| crystal | space group | system | method | result |
|---|---|---|---|---|
| HfO₂ | Pca2₁, #29 | Si_Hf–Sc_Hf pair, charge -2, C1 symmetry, atom: the defect's Si, with 3 O as neighbours | r2SCAN | on-site force constant along the stiffest axis (all other atoms fixed) 30.0 eV/Å²; on-site IFC (intermediate axis, other atoms fixed) 27.6 eV/Å²; minimum principal value of the onsite force-constant tensor Φ_ii (all other atoms clamped) 18.7 eV/Å² |
| Nb₂N | P3̄1m, #162 | zinc diffusing interstitially | r2SCAN | Bader atomic charge of zinc in the transition-state configuration -0.63 e; magnetic moment of Zn at the transition state 0 μB; V_rel (saddle point) 14.4 Å3; nearest zinc-niobium distance at the transition state 2.23 Å; nearest zinc-nitrogen distance at the transition state 2.72 Å |